Calculated properties

DFT-r2SCAN run on rhombohedral SSbSc2 in R3m finished: shear modulus = 49.7 GPa, Young's modulus = 124 GPa, Poisson ratio = 0.24, density = 4.73 g/cm³, hydrostatic bulk modulus = 79.5 GPa, universal anisotropy index = 0.19
DFT-r2SCAN run on orthorhombic Ba2Ga4Pd5 in Fmmm finished: shear modulus = 28.0 GPa, Young's modulus = 74.9 GPa, Poisson ratio = 0.34, density = 7.88 g/cm³, hydrostatic bulk modulus = 73.0 GPa, universal anisotropy index = 1.0
DFT-r2SCAN run on orthorhombic AlSi3Ti2 in Amm2 finished: shear modulus = 108 GPa, Young's modulus = 256 GPa, Poisson ratio = 0.18, density = 3.94 g/cm³, hydrostatic bulk modulus = 130 GPa, universal anisotropy index = 0.38
DFT-r2SCAN run on Sc2RhCu in Fm-3m finished: shear modulus = 42.5 GPa, Young's modulus = 114 GPa, Poisson ratio = 0.34, density = 6.34 g/cm³, hydrostatic bulk modulus = 121 GPa, universal anisotropy index = 0.08
DFT-r2SCAN run on trigonal Ag6InSr2 in P-3m1 finished: shear modulus = 13.4 GPa, Young's modulus = 37.4 GPa, Poisson ratio = 0.39, density = 7.46 g/cm³, hydrostatic bulk modulus = 58.0 GPa, universal anisotropy index = 1.9
DFT-r2SCAN run on tetragonal Fe2GeLa2Si in P4mm finished: shear modulus = 30.4 GPa, Young's modulus = 79.2 GPa, Poisson ratio = 0.30, density = 6.43 g/cm³, hydrostatic bulk modulus = 65.8 GPa, universal anisotropy index = 1.0
DFT-r2SCAN run on tetragonal As4IrNi3Sr2 in P-4m2 finished: shear modulus = 51.1 GPa, Young's modulus = 132 GPa, Poisson ratio = 0.29, density = 7.98 g/cm³, hydrostatic bulk modulus = 105 GPa, universal anisotropy index = 0.23
DFT-r2SCAN run on orthorhombic B2CrZr in Amm2 finished: shear modulus = 159 GPa, Young's modulus = 384 GPa, Poisson ratio = 0.21, density = 6.31 g/cm³, hydrostatic bulk modulus = 218 GPa, universal anisotropy index = 0.31
DFT-r2SCAN run on Pd9Zn2In in P4/mmm finished: shear modulus = 32.3 GPa, Young's modulus = 91.1 GPa, Poisson ratio = 0.41, density = 11.1 g/cm³, hydrostatic bulk modulus = 167 GPa, universal anisotropy index = 3.9
DFT-r2SCAN run on orthorhombic CaRh3Si2 in Imma finished: shear modulus = 88.8 GPa, Young's modulus = 226 GPa, Poisson ratio = 0.27, density = 7.06 g/cm³, hydrostatic bulk modulus = 164 GPa, universal anisotropy index = 0.08
DFT-r2SCAN run on Y2ReC2 in Pnma finished: shear modulus = 77.5 GPa, Young's modulus = 193 GPa, Poisson ratio = 0.25, density = 7.75 g/cm³, hydrostatic bulk modulus = 127 GPa, universal anisotropy index = 0.26
DFT-r2SCAN run on tetragonal AlNi5P in P4/mmm finished: shear modulus = 104 GPa, Young's modulus = 267 GPa, Poisson ratio = 0.28, density = 7.45 g/cm³, hydrostatic bulk modulus = 206 GPa, universal anisotropy index = 0.19